crystal & symmetry & case & theory & remark & result \\
\hline
GaCo2Hf & #225 & uniaxial strain ε = -3% along [111] & r²SCAN+SOC & - & density of states within about 0.2 eV of the Fermi energy 0.329 states/eV per atom; maximum local spin moment 0.742 μ_B; max. abs. orbital moment on a single atom 0.020 μ_B \\
ZrYAs & #129 & - & r²SCAN-L & - & density of states within about 0.2 eV of the Fermi energy 0.860 states/eV per atom \\
Sn2Rh & #225 & +2% biaxial (001) strain at constant perpendicular cell length & N12 & - & density of states within about 0.2 eV of the Fermi energy 0.412 states/eV per atom; mean Fermi velocity ⟨v_F⟩ 7.980 10⁵ m/s; E_strain 11.61 meV atom⁻¹; mean in-plane normal stress in the tension-positive convention 4.401 GPa \\
Ta3Hf2N4 & #164 & - & DFT (r2SCAN) & - & formation enthalpy -1.4 eV/atom \\
GaAlSe5 & #82 & - & SCAN+rVV10 & doubtful & direction-averaged hole mass m_h (harmonic mean) 0.620 m_0 \\
AlHf4B2Te & #187 & - & AM05 & - & cell volume per atom 18 Å3/atom \\
TaHf3O & #221 & - & DFT (PBEsol) & - & cell volume per atom 17 Å3/atom \\
NaCuAl2Se4 & I-4 & - & DFT (r2SCAN) & - & cell volume per atom 24 Å3/atom \\